Crystal  System  Theory  Remark  C_Q (e²qQ/h) of ¹⁷O [MHz]
amorphous InGaZnO<sub>4</sub> generated with a cooling rate of 270 K/ps  O atom (bonded to 1 In and 2 Ga at 1.82 to 2.09 Å), pristine structure from quench run 6  r²SCAN with semicore states  such values missed their lab check; a learned potential made the glass  5.29